Calculated properties

Ru(0001) (clean surface), bis(ethylcyclopentadienyl)ruthenium adsorbed on a full inhibitor layer of hexamethyldisilazane (bound by SiMe3(NHSiMe3) → Si2C6H18N* + ½ H2; 1.9 per nm²), lateral cell area: 1.57 nm²; r²SCAN+rVV10; shortest distance from the molecule's H to an inhibitor's H 2.18 Å; height of the precursor's Ru above the undisturbed layer's top heavy atom 1.5 Å; net Bader charge of the adsorbed molecule 0.00 e